DFT results

- BaCo₂P₂ (P3₂21): DFT (r2SCAN) magnetic moment 0.0 μB/atom
- Sr2VMoO6 (Pmmm): r²SCAN+U magnetic moment 0.0 μB/atom